DFT results

Crystal & System & Theory & Remark & Result \\
\hline
V_O near the interfaces of SiO2 on polar-terminated Al0.25Ga0.75N & 1.8 Å into the amorphous SiO2 from interface 2, the N face, (000-1), of Al0.25Ga0.75N against SiO2, at a site bonded to 1 Ga + 1 Si, Fermi level at the VBM of Al0.25Ga0.75N, against O2 molecules & hybrid DFT (HSE06) & one site in one model; the defect moves or rebonds away from this site; not converged with the cell's size; not checked against measurements & E_f (q = +2) -0.51 eV; E_f (q = +1) 2.51 eV \\
CCHCHCC adsorbed on Rh(211) already carrying 16.9 O adatoms per square nanometre & slab area 1.07 × 10⁻¹⁴ cm² per cell & rev-vdW-DF2 & this method missed its lab check on clean surfaces; the surface itself rearranges; the layer rearranges into a higher form than its reference, and a lower one may exist; the layer has a lower arrangement that the search missed; may include a further rebuilding of the surface; the layer is metastable & formation energy with CH4(g) and H2(g) as reference states 7.40 eV; adsorption energy difference from the bare surface (positive if weaker) 2.48 eV \\
Al(CH3)F adsorbed on the Al-terminated Ni2Al3(10-11) surface & - & RPBE//rev-vdW-DF2 & the same calculation in rev-vdW-DF2 missed its lab check & E_f (vs. Al(s), CH4(g), HF(g), H2(g)) -1.41 eV \\
Ti(CH2)Cl3 adsorbed on Si/Ti-terminated C54-TiSi2(131) (axes a < b < c) & - & r2SCAN+rVV10//rev-vdW-DF2 & the same calculation in rev-vdW-DF2 missed its lab check; some starts fell apart, so it may be short-lived & E_f (vs. Ti(s), CH4(g), HCl(g), H2(g)) -6.50 eV \\
Al(CH3CH(CH2)CH3)2 adsorbed on Al/Ru-terminated RuAl(110) & - & optB88-vdW//rev-vdW-DF2 & the same calculation in rev-vdW-DF2 missed its lab check & formation energy relative to Al(s), CH4(g) and H2(g) 2.81 eV \\
CH2(ads) on PhEt/Ru(0001) (PhEt coverage 1.3 nm⁻²) & 1.59 nm² cell, PhEt: ethylbenzene & r2SCAN+rVV10//rev-vdW-DF2 & the same calculation in rev-vdW-DF2 missed its lab check on clean surfaces & formation energy with CH4(g) and H2(g) as reference states 0.42 eV \\
SiH3 adsorbed on Mo(321) already carrying 10.8 F adatoms per square nanometre & slab area 1.11 × 10⁻¹⁴ cm² per cell & r2SCAN+rVV10//rev-vdW-DF2 & the same calculation in rev-vdW-DF2 missed its lab check on clean surfaces; the layer rearranges into a higher form than its reference, and a lower one may exist & formation energy with SiH4(g) and H2(g) as reference states -0.94 eV; adsorption energy difference from the bare surface (positive if weaker) 1.79 eV \\
CH2CHCH2 on CH3-covered, Si-terminated NiSi2(111) (CH3 coverage 5.2 nm⁻²) & slab area 1.15 × 10⁻¹⁴ cm² per cell & rev-vdW-DF2 & this method missed its lab check on clean surfaces & formation energy with CH4(g) and H2(g) as reference states 2.64 eV; adsorption energy difference from the bare surface (positive if weaker) 0.45 eV \\
missing oxygen atom in amorphous In-Zn oxide with an In-to-Zn atomic ratio of 2:1 & 9 sites averaged, 3 In and 1 Zn around the O site, E_F at the conduction band minimum, chemical potential referenced to ½O2 & hybrid DFT (HSE06) & a learned potential made the glass; not checked against measurements & E_f (q = +2) 1.86 eV \\
cyclo[CCHCHCHCHCH] adsorbed on Si-terminated Mo5Si3(110) & - & RPBE//rev-vdW-DF2 & the same calculation in rev-vdW-DF2 missed its lab check & formation energy with CH4(g) and H2(g) as reference states 7.68 eV \\
CH2OH adsorbed on the MeCp-precovered Ir(111) surface (1.9 MeCp/nm²) & slab area 1.61 × 10⁻¹⁴ cm² per cell & rev-vdW-DF2 & this method missed its lab check on clean surfaces & E_form (ref. CH4(g), H2O(g), H2(g)) 0.95 eV \\
an O vacancy near the interface of nitrided SiO2 on Si(001) & 0.9 Å into the Si from interface 1, at a site bonded to 2 Si, Fermi level at the VBM of Si, against O2 molecules & DFT (r2SCAN) & one site in one model; not checked against measurements & E_f (q = 0) 4.67 eV; E_f (q = -1) 7.29 eV; E_f (q = -2) 8.51 eV \\
Al(N(CH3)2)Br adsorbed on Al-terminated D023-ZrAl3(110) & - & optB88-vdW//rev-vdW-DF2 & the same calculation in rev-vdW-DF2 missed its lab check & formation energy relative to Al(s), HBr(g), CH4(g), NH3(g) and H2(g) -1.65 eV \\
missing oxygen atom in amorphous In-Sb oxide with an In-to-Sb atomic ratio of 5:1 & site average, E_F at the conduction-band edge, referenced to ½O2 & DFT (r2SCAN) & a learned potential made the glass; not checked against measurements; some of its traps are shallow in r2SCAN, and may ionise in a larger cell; at some sites another trap is over 1 eV lower & E_f (q = 0) 3.23 eV \\
N on Si's site near the interface of pseudomorphic Si0.75Ge0.25 on Si(001) & 7.2 Å into the Si from interface 1, at a site bonded to 4 Si, Fermi level at the VBM of Si0.75Ge0.25, against N2 molecules and Si & hybrid DFT (HSE06) & one site in one model; not checked against measurements & E_f (q = +1) 1.51 eV; E_f (q = 0) 1.71 eV; E_f (q = -1) 2.34 eV \\
missing oxygen atom in amorphous In-La oxide with an In-to-La atomic ratio of 5:1 & site average, E_F at the conduction-band edge, referenced to ½O2 & DD-PBE0 & a learned potential made the glass; not checked against measurements; some of its traps are shallow in r2SCAN, and may ionise in a larger cell; at some sites another trap is over 1 eV lower & E_f (q = 0) 3.70 eV \\
H* on Si-terminated Mo3Si(110) pre-covered with 11.8 Si nm⁻² & slab area 1.35 × 10⁻¹⁴ cm² per cell & RPBE//rev-vdW-DF2 & the same calculation in rev-vdW-DF2 missed its lab check on clean surfaces; the surface itself rearranges & formation energy relative to H2(g) -0.25 eV; adsorption energy difference from the bare surface (positive if weaker) -0.32 eV \\
interstitial H near the interface of SiO2 on relaxed Si0.25Ge0.75(001) & 8.6 Å into the Si0.25Ge0.75 from interface 1, bonded to 1 Ge + 1 Si at charge +1, bonded to 1 Si at charge -1, Fermi level at the VBM of Si0.25Ge0.75, against H2 molecules & DFT (r2SCAN) & one site in one model; not checked against measurements & E_f (q = +1) 1.29 eV; E_f (q = 0) 1.64 eV; E_f (q = -1) 1.63 eV \\
interstitial O near the interface of SiO2 on 4H-SiC(1-100) & 1.8 Å into the 4H-SiC from interface 2, bonded to 1 C + 1 Si at charge +2, bonded to 3 Si at charge -2, Fermi level at the VBM of 4H-SiC, against O2 molecules & hybrid DFT (HSE06) & one site in one model; not checked against measurements & E_f (q = +2) -0.34 eV; E_f (q = +1) -0.82 eV; E_f (q = -2) 5.79 eV \\
N_i near the SiO2/Si3N4 interface & 1.1 Å into the amorphous SiO2 from interface 2, bonded to 1 N + 1 Si at charge +1, bonded to 3 Si at charge -3, Fermi level at the VBM of amorphous Si3N4, against N2 molecules & hybrid DFT (HSE06) & one site in one model; includes a wider rearrangement of the stack; the defect moves or rebonds away from this site; not converged with the cell's size; an unsure charge correction; not checked against measurements & E_f (q = -3) 9.55 eV \\
SiHCl2 on NbSi2(10-12) with Si termination and an Br precoverage of 6.5 per nm² & slab area 1.53 × 10⁻¹⁴ cm² per cell & RPBE//rev-vdW-DF2 & the same calculation in rev-vdW-DF2 missed its lab check on clean surfaces; the surface itself rearranges & E_form (ref. HCl(g), SiH4(g), H2(g)) 0.02 eV; adsorption energy difference from the bare surface (positive if weaker) 1.58 eV \\
Cl interstitial in an amorphous Ga-Zn mixed oxide (Ga:Zn = 1:2 by moles of metal) & at a site hosting a chloride anion at q = -1, Cl coordinated to two Zn (2.30 Å, 2.38 Å), E_F = E_C, ½Cl2 reference & hybrid DFT (HSE06) & a learned potential made the glass; not checked against measurements; one site in one model; may include the glass's own relaxation; includes a lasting rearrangement of the glass & E_f (q = -1) -1.69 eV \\
atomic H adsorbed on Si-terminated CoSi2(111) precovered with 2.7 Me-amd per nm² & 1.49 nm² cell, Me-amd: N,N'-dimethylacetamidinate & rev-vdW-DF2 & this method missed its lab check on clean surfaces; the layer rearranges into a lower form than its reference & formation energy relative to H2(g) -0.30 eV \\
interstitial O near the interface of amorphous HfO2 on amorphous InGaZnO4 & 1.6 Å into the amorphous InGaZnO4 from interface 1, bonded to 1 In + 1 O + 1 Zn at charge 0, bonded to 1 Hf + 1 In + 1 Zn at charge -2, Fermi level at the VBM of amorphous InGaZnO4, against O2 molecules & DFT (r2SCAN) & one site in one model; includes a wider rearrangement of the stack; not converged with the cell's size; not checked against measurements & E_f (q = -2) 2.58 eV \\